{"compound": "antiferrodistortive SrTiO3", "system": "Ti-site Ag, spin state with total moment 0 μB for defect charge +1 and 1 μB for defect charge 0", "method": "r²SCAN", "remark": "the same atoms are lower as another defect; one charge is never the lowest (negative U); the carrier changes its orbital on the way; depends on the cell's size; may include a distortion of the host itself; from an extrapolated curve; such barriers missed their lab check, and real ones can be far lower", "classical electron-capture energy barrier from the crossing of the configuration-coordinate curves, initial charge +1 [eV]": 0.17}
{"compound": "bare NiSi (010) substrate (Pnma axes, b < a, c)", "system": "C atom (bonded to 3 H and C; 2.9 Å above the adsorbate-free surface's top heavy atom; one of 2 alike) of intact adsorbed SiH2(NEt2)2, surface coverage 0.44 nm⁻²", "method": "r2SCAN on r2SCAN+rVV10 geometries", "remark": "the thin slab distorts; the surface is metastable, as it has a lower form", "Bader atomic charge q(C) in the electronic ground state [e]": -0.06, "Bader atomic charge q(C) in the core-hole final state, hole charge counted [e]": -1.13, "Bader electron gain ΔN of the adsorbate in response to core ionization (overestimates the transferred charge)": 0.36, "initial-state C 1s CLS range over like atoms (max − min) [eV]": 0.12}